compound  space group  theory  remark  magnetic moment [μB per atom]
Ag2SiTe2Se  Cmc21  HSEsol  -  0.00
KIn₅Te₆  P3̄m1, No. 164  r2SCAN+rVV10  -  0.00
Cu5ZnPt2O8  Immm  r2SCAN+U  the magnetic order is undecided  0.06
PbSnGe₂Te₄  R3m, No. 160  HSE06  -  0.00
Ba₂CuO₃  Immm, No. 71  r2SCANh  -  0.00
Ca₇Ti₆Nb₂O₂₄  R32, No. 155  r2SCAN+rVV10  -  0.00
In₂GaAl₂O₆N  P6₃mc, No. 186  r2SCAN  -  0.00
B₃AsSe₂  P3m1, No. 156  r2SCAN+rVV10  -  0.00